Relaxed structures from a DFT study of these cases:
- the reaction Ca* + F* + HNMe2(g) → Ca(NMe2)* + HF(g) at a top Ca atom (originally bonded to 7 F) on CaF2(111)
- the reaction Ca(NMe2)* + F* → Ca vacancy + CaF(NMe2)(g) at a top Ca atom (originally bonded to 7 F) on CaF2(111)
- the reaction Ca* + 2 F* → Ca vacancy + CaF2(g) at a top Ca atom (originally bonded to 7 F) on CaF2(111)
- the reaction Ca* + 2 F* + HNMe2(g) → Ca vacancy + CaF(NMe2)(g) + HF(g) at a top Ca atom (originally bonded to 7 F) on CaF2(111)
- the etch reaction CaF2(s) + HNMe2(g) → CaF(NMe2)(g) + HF(g) of bulk CaF2 (Fm-3m)
- the reaction Ca* + F* + Ga(NMe2)3(g) → Ca(NMe2)* + GaF(NMe2)2(g) at a top Ca atom (originally bonded to 7 F) on CaF2(111)
- the reaction Ca* + 2 F* + Ga(NMe2)3(g) → Ca vacancy + CaF(NMe2)(g) + GaF(NMe2)2(g) at a top Ca atom (originally bonded to 7 F) on CaF2(111)
- a top Ca atom (originally bonded to 7 F) carrying 1 NMe2 (the surface has 1 F fewer) on CaF2(111)

They can include metastable forms and reference structures, such as a clean host or a free molecule. Learned potentials proposed many of the starting structures, and made any amorphous part.

A slab (C2Ca36F71H6N), relaxed in r2SCAN+rVV10 with the first 24 atoms held:
116
Lattice="13.2681 0 0 6.634 11.4905 0 0 0 27.5" pbc="T T F"
F -0.001 0 6.001
F 6.634 0 6
F 3.317 1.915 6
F 9.951 1.915 6.001
F 6.633 3.83 6
F 13.267 3.83 6.002
F 3.317 5.744 6
F 9.951 5.745 6
F 6.634 7.66 6.001
F 13.268 7.66 6.001
F 9.951 9.575 6.001
F 16.585 9.576 6.001
Ca 2.211 -0.001 6.802
Ca 8.845 0 6.802
Ca 5.528 1.914 6.802
Ca 12.162 1.915 6.802
Ca 2.211 3.83 6.802
Ca 8.845 3.83 6.802
Ca 5.528 5.745 6.802
Ca 12.162 5.745 6.802
Ca 8.845 7.66 6.802
Ca 15.479 7.66 6.802
Ca 5.528 9.575 6.802
Ca 12.162 9.575 6.802
F 4.418 -0.001 7.595
F 11.053 0 7.596
F 1.107 1.911 7.599
F 7.738 1.915 7.59
F 4.424 3.832 7.591
F 11.057 3.829 7.588
F 7.741 5.745 7.587
F 14.375 5.744 7.588
F 4.423 7.661 7.588
F 11.059 7.658 7.591
F 7.741 9.579 7.598
F 14.372 9.575 7.59
F 2.212 0 9.145
F 8.834 -0.001 9.139
F 5.525 1.908 9.132
F 12.165 1.913 9.136
F 2.211 3.824 9.135
F 8.846 3.828 9.131
F 12.168 5.736 9.135
F 5.533 5.753 9.134
F 8.845 7.666 9.134
F 15.479 7.661 9.131
F 5.531 9.578 9.136
F 12.159 9.581 9.132
Ca 11.058 -0.001 9.932
Ca 1.107 1.902 9.942
Ca 7.735 1.913 9.922
Ca 4.425 3.831 9.917
Ca 11.058 3.823 9.916
Ca 7.742 5.747 9.916
Ca 14.376 5.743 9.917
Ca 11.058 7.66 9.92
Ca 17.692 7.667 9.916
Ca 7.741 9.587 9.942
Ca 14.369 9.576 9.922
Ca 11.048 11.489 9.93
F 6.606 -0.001 10.732
F 13.26 0 10.729
F 3.326 1.92 10.719
F 9.947 1.913 10.707
F 6.632 3.824 10.698
F 13.28 3.81 10.722
F 3.32 5.744 10.698
F 9.955 5.745 10.698
F 6.644 7.678 10.719
F 13.266 7.665 10.699
F 9.959 9.571 10.721
F 16.581 9.576 10.707
F 7.737 1.913 12.25
F 11.056 3.825 12.236
F 7.732 5.725 12.229
F 14.366 5.764 12.232
F 17.689 7.663 12.235
F 4.356 0.001 12.302
F 1.147 1.872 12.307
F 4.436 3.836 12.251
F 11.07 7.657 12.253
F 7.776 9.613 12.302
F 14.37 9.577 12.25
F 17.661 11.489 12.268
Ca 9.943 1.914 13.043
Ca 6.642 3.835 13.036
Ca 13.267 3.832 13.035
Ca 9.957 5.721 13.024
Ca 16.591 5.769 13.024
Ca 6.632 7.656 13.032
Ca 13.274 7.656 13.037
Ca 16.576 9.575 13.044
Ca 6.632 -0.001 13.054
Ca 3.349 1.947 13.052
Ca 9.976 9.548 13.063
Ca 19.868 11.488 13.119
F 5.542 1.919 13.84
F 12.138 1.951 13.843
F 8.846 3.826 13.838
F 15.483 3.905 13.789
F 12.166 5.737 13.832
F 5.533 5.753 13.832
F 8.848 7.58 13.785
F 15.479 7.664 13.838
F 18.77 9.537 13.843
F 12.175 9.574 13.842
F 8.826 -0.001 13.852
N 8.58 11.472 14.545
H 1.809 2.069 14.936
H 8.41 9.389 14.943
C 2.169 1.141 15.394
C 8.774 10.313 15.403
H 3.233 1.302 15.687
H 9.832 10.138 15.71
H 1.628 1.075 16.352
H 8.222 10.393 16.354

A slab (C2Ca36F71H6N), relaxed in r2SCAN+rVV10 with the first 24 atoms held:
116
Lattice="13.2681 0 0 6.634 11.4905 0 0 0 27.5" pbc="T T F"
F -0.001 0 6.001
F 6.634 0 6
F 3.317 1.915 6
F 9.951 1.915 6.001
F 6.633 3.83 6
F 13.267 3.83 6.002
F 3.317 5.744 6
F 9.951 5.745 6
F 6.634 7.66 6.001
F 13.268 7.66 6.001
F 9.951 9.575 6.001
F 16.585 9.576 6.001
Ca 2.211 -0.001 6.802
Ca 8.845 0 6.802
Ca 5.528 1.914 6.802
Ca 12.162 1.915 6.802
Ca 2.211 3.83 6.802
Ca 8.845 3.83 6.802
Ca 5.528 5.745 6.802
Ca 12.162 5.745 6.802
Ca 8.845 7.66 6.802
Ca 15.479 7.66 6.802
Ca 5.528 9.575 6.802
Ca 12.162 9.575 6.802
F 11.056 0 7.59
F 1.106 1.914 7.588
F 7.741 1.917 7.59
F 4.424 3.829 7.588
F 11.058 3.831 7.588
F 7.74 5.746 7.588
F 14.376 5.742 7.592
F 11.058 7.663 7.598
F 17.689 7.66 7.59
F 7.736 9.575 7.596
F 14.369 9.575 7.594
F 11.058 11.486 7.599
F 5.528 1.909 9.134
F 12.163 1.913 9.131
F 2.217 3.821 9.135
F 8.85 3.838 9.133
F 5.528 5.746 9.131
F 12.162 5.751 9.135
F 8.848 7.662 9.135
F 15.475 7.666 9.132
F 12.163 9.575 9.145
F 18.785 9.575 9.139
F 8.848 11.488 9.136
F 15.476 11.484 9.131
Ca 1.108 1.908 9.916
Ca 7.742 1.917 9.916
Ca 4.424 3.828 9.916
Ca 11.059 3.831 9.915
Ca 14.375 5.745 9.92
Ca 7.741 5.752 9.915
Ca 11.058 7.671 9.942
Ca 17.686 7.662 9.922
Ca 7.741 9.575 9.932
Ca 14.366 9.575 9.929
Ca 11.058 11.477 9.942
Ca 17.687 11.488 9.921
F 6.643 0.006 10.718
F 3.33 1.894 10.722
F 9.949 1.908 10.697
F 6.637 3.83 10.698
F 13.272 3.83 10.698
F 9.961 5.762 10.719
F 16.583 5.751 10.699
F 6.629 7.661 10.707
F 13.275 7.657 10.721
F 9.943 9.575 10.729
F 16.557 9.575 10.732
F 19.898 11.489 10.707
F 1.106 1.911 12.236
F 11.049 3.809 12.229
F 4.414 3.85 12.23
F 7.737 5.749 12.235
F 17.688 11.488 12.25
F 7.755 1.922 12.25
F 14.386 5.742 12.254
F 11.092 7.696 12.302
F 17.686 7.662 12.25
F 7.709 9.574 12.268
F 14.307 9.578 12.301
F 11.101 11.444 12.308
Ca 6.669 0.036 13.05
Ca 13.26 -0.001 13.043
Ca 3.317 1.917 13.035
Ca 9.96 1.921 13.035
Ca 13.275 3.807 13.024
Ca 6.639 3.856 13.024
Ca 3.321 5.741 13.037
Ca 9.949 5.74 13.033
Ca 6.624 7.66 13.044
Ca 13.29 7.636 13.062
Ca 9.916 9.57 13.119
Ca 16.583 9.575 13.054
F 2.188 0.035 13.842
F 8.86 0.005 13.839
F 12.163 1.911 13.837
F 5.533 1.993 13.786
F 2.216 3.82 13.833
F 8.85 3.839 13.832
F 5.527 5.749 13.838
F 12.163 5.665 13.786
F 8.817 7.621 13.844
F 15.49 7.66 13.841
F 18.777 9.575 13.853
N 11.894 9.548 14.544
H 5.111 0.147 14.913
H 11.744 7.465 14.957
C 12.089 8.398 15.414
C 12.102 10.715 15.384
H 13.144 8.241 15.738
H 13.161 10.882 15.69
H 11.548 10.657 16.337
H 11.52 8.479 16.356

A molecule (C2CaFH6N), relaxed in r2SCAN+rVV10:
11
C2CaFH6N
Ca -0.808 2.148 0.147
F -1.935 3.279 1.325
N -0.121 0.121 0.13
C -0.123 -1.15 0.805
C 0.665 0.04 -1.074
H -0.717 -1.096 1.72
H 0.891 -1.482 1.09
H -0.547 -1.96 0.184
H 0.682 1.011 -1.617
H 1.728 -0.214 -0.901
H 0.285 -0.696 -1.808
